Calculated properties

PBEsol gives an isolated Na adatom on the bare GaN(10-10) surface (remark: the same calculation in r2SCAN+rVV10 missed its lab check on metal adatoms) an adatom binding energy relative to the free atom (negative = bound) of -1.589 eV.

r²SCAN+rVV10 predicts that one Ne atom in amorphous SnO2 (at one cell's bottleneck, in a ring of 4 Sn and 4 O atoms, centred 0.65 Å from the nearest atom of the undisturbed glass, closest contact Ne to O 2.18 Å, at the transition state) (remark: a learned potential made the glass; bonds of the glass change) has an atoms-in-molecules (AIM) charge on neon of -0.06 e, a max. glass-atom displacement of 1.57 Å and a strain energy E_strain of the host glass of 2.01 eV.

r2SCAN predicts that TiSi2 (space group Cmcm, no. 63) (C49-type, a < c < b, sheared along [100] on (010), with the other five stress components relaxed) (remark: past the first instability in r2SCAN) has a volumetric strain at a shear strain of 21% of 4.9 %, a volumetric strain at a shear strain of 22.8% of 5.5 % and a volumetric strain at a shear strain of 24.5% of 6.0 %.

HSE06-D3(BJ)//r²SCAN+rVV10 with a CCSD(T) cluster correction predicts that the etch step (*N)2(*NH)SiF + Cl(g) → (*N)2SiClF + *NH• (Cl• breaking the Si-N back bond (to *NH), from the Si side) on β-Si3N4(0001) (θ_F = 6.0 nm⁻², θ_NH = 6.0 nm⁻²) (surface area of 1.50 nm² per cell) (remark: not checked against measurements; other bonds change too; without the halogen atom's spin-orbit coupling) has a reaction energy relative to the separated reactants of 4.00 eV.

PBEsol gives antipolar orthorhombic (Pbca) HfO2 with Y on 12.5% of the cation sites and compensating vacancies on 3.12% of the O sites (clamped to the polar phase's (111) plane at 0% biaxial strain, in its own lowest orientation, one quasi-random Hf28Y4O62 cell) (remark: not checked against measurements) a shortest axis of the pseudocubic unit cell of 5.042 Å, an intermediate pseudo-cubic cell parameter of 5.111 Å and a longest pseudocubic axis of 5.219 Å.

HSE06 ΔSCF on r²SCAN+rVV10 geometries predicts that an O atom (bonded to C; O-C 1.15 Å) of intact adsorbed Mo(CO)6 on bare hexagonal La2O3(0001) (coverage 0.83 per nm²) (remark: its lab check passed, but had no case like this; the substrate's O line converged slowly; a bond of the surface opens; a little less sure, as it converged slowly) has an O 1s BE shift from the substrate signal of 4.34 eV.

r2SCAN gives an O atom (bonded to 2 In and 2 Ga; 3.39 Å from the defect) at an O vacancy holding one H (charge -1; as H on metal; the missing O was bonded to 1 In and 2 Ga; nearest metals Ga at 1.7 Å, In at 1.8 Å, Ga at 2.2 Å, Ga at 3.2 Å and Ga at 3.3 Å) in amorphous indium-gallium oxide (1:5 In:Ga) (remark: not checked against measurements; a learned potential made the glass; metals trap two of the electrons, and in HSE06 such forms are almost never as stable as charge +1; without the cell's charged background, about 0.2 eV higher per unit of positive charge; with the core hole its sign may differ) an initial-state contribution to the O 1s binding energy shift from the average over O atoms in the defect-free film of -0.19 eV and an initial-state O 1s core-level binding energy shift relative to the same atom in the defect-free structure of 0.09 eV.

r²SCAN+rVV10 gives Hf(NMe2)4 adsorbed on bare amorphous HfO2 (molecular adsorption, coverage 0.84 nm⁻²) (remark: one small patch, and a learned potential made the glass) a net QTAIM charge of the adsorbate of 0.15 e and an adsorption-induced vacuum level shift of -0.55 eV.